Computed values

We ran LAK on r²SCAN geometries on an O atom (bonded to 2 In, 1 Ga and 1 Zn; 2.77 Å from the defect) at an O vacancy holding one H (charge -1; as H on metal; the missing O was bonded to 1 In, 1 Ga and 1 Zn; nearest metals In at 1.6 Å, Ga at 1.7 Å, Zn at 2.5 Å, Zn at 2.7 Å and Ga at 3.7 Å) in amorphous InGaZnO4 (remark: such values missed their lab check; a learned potential made the glass; metals trap two of the electrons, and in HSE06 such forms are almost never as stable as charge +1) and found that its ¹⁷O quadrupole coupling C_Q (eQV_zz/h) is -2.91 MHz. We ran LAK on r²SCAN geometries on an O atom (bonded to 1 In and 3 Zn; 3.22 Å from the defect) at an O vacancy (charge 0; the missing O was bonded to 1 In and 3 Zn; nearest metals Zn at 1.5 Å, Zn at 1.7 Å, Zn at 1.7 Å, Zn at 2.7 Å and In at 3.0 Å) in In-Zn-O in the amorphous phase (In:Zn at. ratio 1:1) (remark: such values missed their lab check; a learned potential made the glass; it may ionize in a larger cell; includes a lasting rearrangement of the glass) and found that its ¹⁷O quadrupole coupling C_Q (eQV_zz/h) is -1.51 MHz. When an O atom (bonded to 1 In and 2 Ga at 1.93 to 2.05 Å) in In-Ga-O in the amorphous phase (In:Ga at. ratio 2:1) (quenched, defect-free, sample ID 2) is calculated with r²SCAN (remark: such values missed their lab check; a learned potential made the glass), the ¹⁷O quadrupole coupling C_Q (eQV_zz/h) is 5.77 MHz and the asymmetry parameter of the nuclear quadrupole interaction is 0.20. We ran HSE06 on r²SCAN geometries on an O atom (bonded to 2 In and 2 Ga; 3.16 Å from the defect) at an O vacancy (charge +2; the missing O was bonded to 3 Ga; nearest metals Ga at 2.5 Å, Ga at 2.6 Å, Ga at 2.8 Å, Zn at 3.5 Å and Ga at 3.6 Å) in a-In–Ga–Zn–O with cation ratio In:Ga:Zn = 1:2:1 (remark: such values missed their lab check; a learned potential made the glass; includes a lasting rearrangement of the glass) and found that its ¹⁷O quadrupole coupling C_Q (eQV_zz/h) is -2.65 MHz. We ran LAK on r²SCAN geometries on an O atom (bonded to 2 In and 1 Ga; 3.14 Å from the defect) at interstitial H (charge -1; as a hydroxyl; nearest metals Ga at 2.4 Å, In at 2.5 Å, In at 2.6 Å, Zn at 2.7 Å and In at 3.0 Å) in amorphous In-Ga-Zn oxide (In:Ga:Zn = 2:1:1) (remark: such values missed their lab check; a learned potential made the glass; it may ionize in a larger cell; metals trap two of the electrons, and in HSE06 such forms are almost never as stable as charge +1) and found that its ¹⁷O quadrupole coupling C_Q (eQV_zz/h) is 4.79 MHz. When an O atom (bonded to 4 Zn; 3.64 Å from the defect) at interstitial H (charge -1; as a hydroxyl; nearest metals Zn at 2.2 Å, Zn at 2.4 Å, Zn at 2.4 Å, In at 2.6 Å and Zn at 2.7 Å) in In-Zn-O in the amorphous phase (In:Zn at. ratio 1:3) is calculated with r²SCAN (remark: such values missed their lab check; a learned potential made the glass; it may ionize in a larger cell; metals trap two of the electrons, and in HSE06 such forms are almost never as stable as charge +1; includes a lasting rearrangement of the glass), the ¹⁷O quadrupole coupling C_Q (eQV_zz/h) is -1.78 MHz and the asymmetry parameter of the nuclear quadrupole interaction is 0.81. When an O atom (bonded to 3 Ga; to 2 Ga without the defect; 2.57 Å from the defect) at interstitial H (charge -1; as a hydroxyl; nearest metals Ga at 2.4 Å, Ga at 2.4 Å, Ga at 2.5 Å, Ga at 2.5 Å and Ga at 2.6 Å) in amorphous Ga-Zn oxide (Ga:Zn = 2:1) is calculated with HSE06 on r²SCAN geometries (remark: such values missed their lab check; a learned potential made the glass; metals trap two of the electrons, and in HSE06 such forms are almost never as stable as charge +1; the sign means little, as η is near 1), the ¹⁷O quadrupole coupling C_Q (eQV_zz/h) is 3.48 MHz. When an O atom (bonded to 4 In; 2.87 Å from the defect) at an O vacancy holding one H (charge +1; as H on metal; the missing O was bonded to 4 In; nearest metals In at 2.1 Å, In at 2.2 Å, In at 2.3 Å, In at 3.0 Å and Ga at 3.3 Å) in In-Ga-O in the amorphous phase (In:Ga at. ratio 3:1) is calculated with r²SCAN (remark: such values missed their lab check; a learned potential made the glass), the ¹⁷O quadrupole coupling C_Q (eQV_zz/h) is 2.72 MHz and the asymmetry parameter of the nuclear quadrupole interaction is 0.64. We ran r²SCAN on an O atom (bonded to 2 Ga and 1 Zn at 1.83 to 1.96 Å) in a-In–Ga–Zn–O with cation ratio In:Ga:Zn = 1:3:6 (quenched, defect-free, sample ID 1) (remark: such values missed their lab check; a learned potential made the glass) and found that its ¹⁷O quadrupole coupling C_Q (eQV_zz/h) is 6.14 MHz and its asymmetry parameter of the nuclear quadrupole interaction is 0.21. When an O atom (bonded to 1 In and 2 Ga at 1.85 to 2.13 Å) in a-In–Ga–Zn–O with cation ratio In:Ga:Zn = 1:1:2 (quenched, defect-free, sample ID 1) is calculated with r²SCAN with semicore states (remark: such values missed their lab check; a learned potential made the glass), the ¹⁷O quadrupole coupling C_Q (eQV_zz/h) is 5.33 MHz. We ran HSE06 on r²SCAN geometries on an O atom (bonded to 1 In and 2 Ga at 1.85 to 2.05 Å) in a-In–Ga–Zn–O with cation ratio In:Ga:Zn = 2:2:1 (quenched, defect-free, sample ID 8) (remark: such values missed their lab check; a learned potential made the glass) and found that its ¹⁷O quadrupole coupling C_Q (eQV_zz/h) is 4.96 MHz. We ran HSE06 on r²SCAN geometries on an O atom (bonded to 2 Ga and 2 Zn; 2.75 Å from the defect) at an O vacancy (charge +2; the missing O was bonded to 1 In and 2 Ga; nearest metals Ga at 2.3 Å, In at 2.3 Å, Ga at 2.8 Å, Ga at 3.2 Å and Ga at 3.2 Å) in a-In–Ga–Zn–O with cation ratio In:Ga:Zn = 1:3:2 (remark: such values missed their lab check; a learned potential made the glass) and found that its ¹⁷O quadrupole coupling C_Q (eQV_zz/h) is -2.60 MHz. When an O atom (bonded to 3 In and 1 Zn at 2.06 to 2.34 Å) in a-In–Ga–Zn–O with cation ratio In:Ga:Zn = 5:1:3 (quenched, defect-free, sample ID 3) is calculated with LAK on r²SCAN geometries (remark: such values missed their lab check; a learned potential made the glass), the ¹⁷O quadrupole coupling C_Q (eQV_zz/h) is 3.23 MHz. When an O atom (bonded to 3 In and 1 Ga at 1.86 to 2.44 Å) in amorphous In-Ga-Zn oxide (In:Ga:Zn = 4:1:1) (defect-free, quenched sample 4) is calculated with LAK on r²SCAN geometries (remark: such values missed their lab check; a learned potential made the glass), the ¹⁷O quadrupole coupling C_Q (eQV_zz/h) is -3.03 MHz. When an O atom (bonded to 2 In and 1 Ga at 1.84 to 2.10 Å) in a-In–Ga–Zn–O with cation ratio In:Ga:Zn = 3:1:1 (quenched, defect-free, sample ID 1) is calculated with HSE06 on r²SCAN geometries (remark: such values missed their lab check; a learned potential made the glass), the ¹⁷O quadrupole coupling C_Q (eQV_zz/h) is 5.78 MHz. When an O atom (bonded to 1 In and 2 Ga; 3.36 Å from the defect) (the higher in coupling of 2 such) at an O vacancy (charge 0; the missing O was bonded to 1 In and 2 Ga; nearest metals Ga at 1.6 Å, Ga at 1.7 Å, In at 2.2 Å, In at 3.3 Å and Ga at 3.5 Å) in amorphous In-Ga oxide (In:Ga = 1:2) is calculated with HSE06 on r²SCAN geometries (remark: such values missed their lab check; a learned potential made the glass), the ¹⁷O quadrupole coupling C_Q (eQV_zz/h) is 5.04 MHz. We ran LAK on r²SCAN geometries on an O atom (bonded to 2 In and 2 Zn at 1.88 to 2.22 Å) in amorphous In-Ga-Zn oxide (In:Ga:Zn = 3:1:2) (defect-free, quenched sample 2) (remark: such values missed their lab check; a learned potential made the glass) and found that its ¹⁷O quadrupole coupling C_Q (eQV_zz/h) is -3.03 MHz. When an O atom (of a hydroxyl; neighbours In at 2.13 Å (which has 6 O), In at 2.22 Å (6 O); H at 0.991 Å; 0.99 Å from the defect) at interstitial H (charge -1; as a hydroxyl; nearest metals In at 2.6 Å, Zn at 2.7 Å, In at 2.7 Å, In at 2.7 Å and Zn at 2.8 Å) in amorphous In-Zn oxide (In:Zn = 2:1) is calculated with HSE06 on r²SCAN geometries (remark: such values missed their lab check; a learned potential made the glass; it may ionize in a larger cell; metals trap two of the electrons, and in HSE06 such forms are almost never as stable as charge +1), the ¹⁷O quadrupole coupling C_Q (eQV_zz/h) is -4.70 MHz and the asymmetry parameter of the nuclear quadrupole interaction is 0.30. When an O atom (bonded to 3 In and 1 Zn; 2.86 Å from the defect) at interstitial H (charge -1; as a hydroxyl; nearest metals In at 2.6 Å, In at 2.7 Å, In at 2.8 Å, In at 2.9 Å and In at 2.9 Å) in amorphous In-Zn oxide (In:Zn = 5:1) is calculated with LAK on r²SCAN geometries (remark: such values missed their lab check; a learned potential made the glass; it may ionize in a larger cell; metals trap two of the electrons, and in HSE06 such forms are almost never as stable as charge +1; includes a lasting rearrangement of the glass), the ¹⁷O quadrupole coupling C_Q (eQV_zz/h) is 2.49 MHz. We ran r²SCAN on an O atom (neighbours Ga at 1.94 Å (which has 4 O), In at 2.14 Å (5 O), In at 2.16 Å (6 O), In at 2.25 Å (6 O); 3.78 Å from the defect) at interstitial H (charge -1; as H on metal; nearest metals In at 1.9 Å, Ga at 2.0 Å, Ga at 2.1 Å, Ga at 2.8 Å and Zn at 3.4 Å) in a-In–Ga–Zn–O with cation ratio In:Ga:Zn = 4:2:3 (remark: such values missed their lab check; a learned potential made the glass; usually not the lowest form at this charge) and found that its ¹⁷O quadrupole coupling C_Q (eQV_zz/h) is 3.59 MHz and its asymmetry parameter of the nuclear quadrupole interaction is 0.20.